First-principles data

Compound	Space group	System	Method	Mean isomer shift δ (vs. α-Fe) [mm/s]
C$_{13}$H$_{15}$Fe$_{2}$O$_{6}$PS$_{2}$	#2	iron-57 Mössbauer spectra	r2SCAN+rVV10	-0.17
C$_{11}$H$_{11}$Fe$_{2}$NO$_{7}$S$_{2}$	#2	iron-57 Mössbauer spectra	r2SCAN+rVV10	-0.21
C$_{12}$H$_{16}$Fe$_{2}$N$_{4}$O$_{2}$S$_{2}$	#9	iron-57 Mössbauer spectra	r2SCAN+rVV10	-0.16
FeC$_{3}$O$_{3}$S	#2	iron-57 Mössbauer spectra	r2SCAN+rVV10	-0.19
β-iron disilicide	-	iron-57 Mössbauer spectra	r2SCAN	0.01
Cd$_{2}$Fe$_{3}$O$_{8}$	#5	iron-57 Mössbauer spectra	r2SCAN	0.10
FeAsTe	#4	iron-57 Mössbauer spectra	r2SCAN	0.33